thermal ALD of Ru on Ru(10-15) from Ru(PhEt)(chd), then CH3OH, doses: 10 Pa for 2 s then 100 Pa for 10 s, with 5 s purges, PhEt: ethylbenzene, chd: 1,3-cyclohexadiene
functional: a mean-field microkinetic model on RPBE//rev-vdW-DF2 (worse than guessing on published processes)
remark: this model missed its lab check; every site acts as a step edge in the model; the precursor already loosens a ligand as it lands; the model has no sink for the precursor's carbon, so any that stays limits growth; self-limited growth
net Ru growth per cycle (200 °C): 1.6 atoms/nm²